First-principles data

## RuW₂Ta₈ (space group C2/m, #12)
r2SCAN results
elastic constant (C46): -20.9 GPa

## ScBa₂Cl₇ (space group P2₁, #4)
r2SCAN+rVV10 results
elastic constant (C44): 13.5 GPa
elastic constant (C55): 6.8 GPa
elastic constant (C66): 9.1 GPa
elastic constant (C15): 4.2 GPa
elastic constant (C25): 0.9 GPa
elastic constant (C35): 2.3 GPa

## La2BiCuS5 (space group Pnma)
r2SCAN results
elastic constant (C44): 45.4 GPa
elastic constant (C55): 30.9 GPa
elastic constant (C66): 33.9 GPa

## Al₃Rh₂Sr (space group Cmcm, #63)
r2SCAN results
elastic constant (C11): 123 GPa
elastic constant (C12): 88.1 GPa
elastic constant (C13): 41.6 GPa
elastic constant (C22): 155 GPa
elastic constant (C23): 75.6 GPa
elastic constant (C33): 244 GPa

## Al₈Zn₃Mg₃ (space group Immm, #71)
r2SCAN results
elastic constant (C44): 29.8 GPa
elastic constant (C55): 22.8 GPa
elastic constant (C66): 29.5 GPa

## D011 Al₃Ni
r2SCAN results
elastic constant (C11): 215 GPa
elastic constant (C12): 80.2 GPa
elastic constant (C13): 86.2 GPa
elastic constant (C22): 229 GPa
elastic constant (C23): 74.6 GPa
elastic constant (C33): 207 GPa

## Ta2Co3Ru3 (space group Pmmm)
r2SCAN results
elastic constant (C44): 155 GPa
elastic constant (C55): 171 GPa
elastic constant (C66): 173 GPa

## Rh₄NiTi₅ (space group P4/mmm, #123)
r2SCAN results
remark: elastically unstable
elastic constant (C11): 190 GPa
elastic constant (C12): 223 GPa
elastic constant (C13): 173 GPa
elastic constant (C33): 236 GPa
elastic constant (C44): 59.8 GPa
elastic constant (C66): 61.5 GPa

## Ba2LaAl2As4 (space group C2/m)
r2SCAN+rVV10 results
elastic constant (C11): 97.7 GPa
elastic constant (C12): 27.1 GPa
elastic constant (C13): 25.6 GPa
elastic constant (C22): 75.8 GPa
elastic constant (C23): 36.5 GPa
elastic constant (C33): 80.6 GPa

## C₁₈H₂₂N₄O₄ (space group P1̄, #2)
r2SCAN+rVV10 results
elastic constant (C44): 15.4 GPa
elastic constant (C55): 13.3 GPa
elastic constant (C66): 31.8 GPa
elastic constant (C14): 11.8 GPa
elastic constant (C15): -5.2 GPa
elastic constant (C16): -18.2 GPa

## Zn₂SrAs₂ (space group I4/mmm, #139)
r2SCAN results
elastic constant (C11): 139 GPa
elastic constant (C12): 12.2 GPa
elastic constant (C13): 24.8 GPa
elastic constant (C33): 109 GPa
elastic constant (C44): 5.2 GPa
elastic constant (C66): 14.1 GPa

## BaPt2Sn (space group Pmmn)
r2SCAN results
elastic constant (C11): 141 GPa
elastic constant (C12): 43.2 GPa
elastic constant (C13): 40.1 GPa
elastic constant (C22): 100 GPa
elastic constant (C23): 40.8 GPa
elastic constant (C33): 89.0 GPa

## Sc₆Ge₂Te₃Se (space group C2/m, #12)
r2SCAN results
elastic constant (C44): 68.2 GPa
elastic constant (C55): 42.8 GPa
elastic constant (C66): 39.1 GPa
elastic constant (C15): 12.3 GPa
elastic constant (C25): -7.4 GPa
elastic constant (C35): -5.8 GPa

## ZnPt₃Fe (space group C2/c, #15)
r2SCAN results
elastic constant (C11): 316 GPa
elastic constant (C12): 187 GPa
elastic constant (C13): 141 GPa
elastic constant (C22): 269 GPa
elastic constant (C23): 164 GPa
elastic constant (C33): 342 GPa

## Pr₂SiO₄CN₂ (space group P1̄, #2)
r2SCAN results
elastic constant (C11): 232 GPa
elastic constant (C12): 74.0 GPa
elastic constant (C13): 63.9 GPa
elastic constant (C22): 203 GPa
elastic constant (C23): 58.0 GPa
elastic constant (C33): 197 GPa

## γ-KNO₃
r2SCAN results
elastic constant (C11): 49.3 GPa
elastic constant (C12): 16.8 GPa
elastic constant (C13): 12.1 GPa
elastic constant (C33): 14.9 GPa
elastic constant (C44): 7.0 GPa
elastic constant (C14): -5.6 GPa